Calculated properties

At the r²SCAN level, an In atom (with a share of the trapped electrons; neighbours O at 2.07 and 2.19 Å; nearest metal Zn at 2.67 Å; 1.97 Å from the defect) at an O vacancy holding one H (charge -1; as H on metal; the missing O was bonded to 3 In and 1 Zn; nearest metals Zn at 1.6 Å, In at 2.0 Å, In at 2.3 Å, In at 2.5 Å and Ga at 3.6 Å) in amorphous InGaZnO4 (remark: such values missed their lab check, which had only other elements; a learned potential made the glass; metals trap two of the electrons, and in HSE06 such forms are almost never as stable as charge +1; the sign means little, as η is near 1) shows a C_Q(¹¹⁵In) of 530 MHz and an asymmetry ηQ of the quadrupole coupling tensor of 0.94.